Calculated properties

Compound  Space group  Case  Method  Remark  Result
amorphous HfO2 with 6.7 F per nm²  -  reaction Hf(HCOO)2* + F* + HCOOH(g) → Hf(HCOO)3* + HF(g) at a top Hf atom (originally bonded to 5 F and 1 O), 1.19 nm² cell  RPBE//r²SCAN+rVV10  not checked against measurements; a state may be metastable; one patch of a glass that a learned potential made; the surface is metastable, as it has a lower form  energy change on ligand uptake 0.54 eV
α-quartz SiO2  P3221  interstitial Na, net spin 1 μB at charge 0 and 0 μB at charge -1, in a metastable form at charge -1  DD-r²SCAN  one charge is never the lowest (negative U); one vibration describes it poorly; such values missed their lab check  SHR in charge state 0, from the geometry of charge state -1 97; ħω_eff, charge state q = 0, along the 0/-1 configuration coordinate 36 meV; SHR in charge state -1, from the geometry of charge state 0 36; ħω_eff, charge state q = -1, along the 0/-1 configuration coordinate 52 meV; PL FWHM (0 K, hole capture, initial charge -1) 0.62 eV
Pt  Fm-3m  interstitial C, in the lowest form on its migration path  RPBE  the same calculation in PBEsol missed its lab check  principal value of the isotropic elastic dipole tensor, P (positive = expansive) 16.9 eV
gas-phase ligand exchange SiCl4 + Al(N(CH3)2)3 → SiCl3N(CH3)2 + Al(N(CH3)2)2Cl  -  -  transition-state theory with Eckart tunneling on PBE0-D3(BJ)//ωB97X-D3(BJ)  not checked against measurements  log10 k at 100 °C (high-pressure limit, k in cm³ molecule⁻¹ s⁻¹) -16.7; log10 k at 200 °C (high-pressure limit, k in cm³ molecule⁻¹ s⁻¹) -16.4; log10 k at 300 °C (high-pressure limit, k in cm³ molecule⁻¹ s⁻¹) -16.2; log10 k at 400 °C (high-pressure limit, k in cm³ molecule⁻¹ s⁻¹) -16.0
perovskite SrTiO3 with 1 In for Ti and 1 F for O in 4 formula units  -  lowest arrangement found, stress-free, space group P1, pseudocubic axes a ≤ b ≤ c  PBEsol  not checked against measurements; the cell is polar, so this may be a frozen ferroelectric's response; omits the quantum motion that keeps real SrTiO3 non-polar; includes local shifts around the defects  ionic polarization P_ion (nominal charges) 9.7 μC/cm2
amorphous InGaZnO₄ (a-InGaZnO₄)  -  H atom (neighbours Zn at 1.85 Å (which has 4 O); nearest O at 2.37 and 2.59 Å) with the most spin in its sphere at interstitial H (charge 0; as H on metal; nearest metals Zn at 1.9 Å, In at 2.7 Å, Ga at 2.9 Å, Ga at 3.2 Å and In at 3.2 Å)  r2SCAN  a learned potential made the glass; the structure isn't a minimum in HSE06; this form is never the stable one in HSE06  isotropic part of the ¹H hyperfine tensor 1103 MHz; principal value of A(¹H) with the smallest magnitude 1099 MHz; middle eigenvalue of the ¹H hyperfine matrix (ordered by magnitude) 1105 MHz; largest-magnitude eigenvalue of the ¹H hyperfine matrix 1106 MHz
single Ir adatom at a B-type step on Ir(111) with 50% Ni in the edge row, at every other site  -  -  transition-state theory on PBEsol  the same calculation in r2SCAN+rVV10 missed its lab check on barriers; the adatom is metastable, as it's lower once it enters or rearranges the surface; the added element's arrangement is assumed; the prefactor is assumed, and may be tenfold off  step-edge exchange rate per path for adatom descent at 25 °C 250000 s⁻¹; step-edge exchange rate per path for adatom descent at 100 °C 6.4e+06 s⁻¹; step-edge exchange rate per path for adatom descent at 250 °C 2.6e+08 s⁻¹; step-edge exchange rate per path for adatom descent at 400 °C 2e+09 s⁻¹
the reaction Mo(CH2CHCH2)Cp(CO)2* → Mo(CH2CCH2)Cp(CO)2* + H* on Mo(321)  -  -  RPBE//rev-vdW-DF2  this method puts whole depositions too far uphill  ΔE of reaction with adsorbates at infinite separation -0.62 eV
In dangling bond (back-bonded to two As and one O) near the Al₂O₃/In-terminated InAs(001) interface  -  0.7 Å into the InAs from interface 2, the lower cation-terminated (001) face of InAs against Al2O3, total charge 0, reaction: In• + H2 → In-H + H  r²SCAN+rVV10  one path at one site in one model; the released atom ends up bonded, not free; not checked against measurements  reverse activation energy 0.09 eV
mono-H-terminated Si(100)-(2×1) (one H bonded to each dimer atom)  -  etch step (*Ge)(*Si)(*SiH)SiF + HF(g) → (*Si)(*SiH)SiF2 + *GeH (HF breaking the Si-Ge back bond; Ge in place of one of the site's Si neighbours), surface unit cell of 1.18 nm²  transition-state theory on HSE06-D3(BJ)//r²SCAN+rVV10  r2SCAN+rVV10 missed its lab check on barriers  log10 of the pseudo-first-order rate constant in s⁻¹ per free site, from the gas at 1 Torr and 25 °C -18.2; log10 of the pseudo-first-order rate constant in s⁻¹ per free site, from the gas at 1 Torr and 250 °C -9.1; log10 of the pseudo-first-order rate constant in s⁻¹ per free site, from the gas at 1 Torr and 600 °C -4.2; log10 of the unimolecular rate constant in s⁻¹ at 25 °C, adsorbed state to transition state -13.4; log10 of the unimolecular rate constant in s⁻¹ at 250 °C, adsorbed state to transition state -2.4; log10 of the unimolecular rate constant in s⁻¹ at 600 °C, adsorbed state to transition state 3.4
4H-SiC  P6₃mc, No. 186  interstitial vanadium diffusion, path: the lowest for long-range travel within one plane, charge +2  HSE06  the supercell may bias an open shell's anisotropy; not checked against measurements  rate of change of the diffusion barrier with equibiaxial tensile strain in the (001) plane 71 meV/%; lower limit over orientations of the slope of hopping barrier versus tensile strain, uniaxial loading along [100] -9 meV/%; (∂Em/∂ε)_max over orientations, uniaxial stress along [100], tension positive 70 meV/%
the gas-phase oxygen transfer Ir(C2H4)Cp + N2O → IrO(C2H4)Cp + N2  -  -  PW6B95-D3(BJ)//ωB97X-D3(BJ)  the same calculation in ωB97M-V missed its lab check on transition metals' reaction enthalpies  reaction enthalpy ΔHr (298 K) -190.8 kJ mol⁻¹